DFT results

Nb₂TiSi₂ [P4/mbm], Si-site Ge, 1 of 12 replaced by PET-OMat-S (machine-learned potential) -> substitutional energy 0.53 eV